Formula	Space group	Method	Remark	Result
Cu(111) with a Ni₃Se₂(101̄1) overlayer	-	r²SCAN+rVV10	-	work of separation 1.93 J/m²; shortest distance across 2.42 Å; contact potential -0.331 eV
Gd₂O₃(110) with a NbAs(103) overlayer	-	r²SCAN+rVV10	-	shortest distance across 1.96 Å; interface dipole 2.46 eV
(201)-oriented Nd₂ScSi₂ surface	P4/mbm, #127	r²SCAN	-	surface energy 1.25 J/m²
In₂O₃(110) covered by hexagonal NbN(101̄0)	-	r²SCAN+rVV10 with HSE06 band edges	this method failed a lab check: a barrier's change between two metals on one substrate	electron barrier -0.339 eV; hole barrier 2.94 eV
MgSe/GaSb on InAs0.75P0.25(110)	-	HSE06 with spin–orbit coupling	-	hole barrier from the first layer into the second -2.63 eV; calculated first layer's gap 3.34 eV; calculated second layer's gap 0.675 eV
MoS₂/SnSe₂ vdW heterojunction	-	HSE06 with r²SCAN's spin-orbit shift	-	calculated lower sheet's gap 1.45 eV; calculated upper sheet's gap 2.07 eV
F-43m ScNiSb(110) on I-42m Cu2HgSiTe4(110), fit 2	-	r²SCAN+rVV10 with HSE06 band edges	-	valence offset (film less substrate) 0.135 eV; conduction offset (film less substrate) -0.198 eV
In₀.₂₅Ga₀.₇₅As₀.₁₈₇₅P₀.₈₁₂₅/In₀.₀₆₂₅Al₀.₉₃₇₅As heterojunction, (001) orientation, at the in-plane lattice constant of In₀.₁₂₅Al₀.₈₇₅As	-	HSE06 with spin–orbit coupling	-	electron barrier from the first layer into the second 0.0408 eV; hole barrier from the first layer into the second 0.249 eV; calculated first layer's gap 1.65 eV; calculated second layer's gap 1.93 eV
ZnSe/MgSe heterojunction, (001) orientation, at the in-plane lattice constant of Zn₀.₅Mg₀.₅Se	-	HSE06 with spin–orbit coupling	-	electron barrier from the first layer into the second 0.468 eV; hole barrier from the first layer into the second 0.928 eV; calculated first layer's gap 2.15 eV; calculated second layer's gap 3.54 eV
Pa-3 RuSe2(100) on P42/mnm GeO2(110)	-	r²SCAN+rVV10	-	work of separation 1.13 J/m²; shortest distance across 2.44 Å; interface dipole -1.73 eV
monolayer PdS₂ supported on Bi(0001)	-	r²SCAN+rVV10	-	unrelaxed work of separation 0.364 J/m²; spacing 2.78 Å; work function of the contact 4.16 eV; change of vacuum level on adding the sheet 0.291 eV
Fm-3m TiN(100) on P42/mnm SnO2(110)	-	r²SCAN+rVV10	-	shortest distance across 1.95 Å; interface dipole -2.77 eV